With HSE06, we obtain for the La2SbTe3 (100) surface [#129] (11.1 Å thin film) a N(E) within ~0.2 eV of EF of 0.353 states/eV per atom.

Calculations on an atomically thin sheet of TaSn4S5Se5 [#8] (thickness 1 layer) with rVV10 yield a N(E) within ~0.2 eV of EF of 0.131 states/eV per atom.

With LDA, we obtain for the MoAl4 (101) surface [#87] (12.4 Å thin film) a N(E) within ~0.2 eV of EF of 0.551 states/eV per atom.

With r²SCAN, we obtain for Pt3TeS2Se3 [#8] a N(E) within ~0.2 eV of EF of 0.101 states/eV per atom.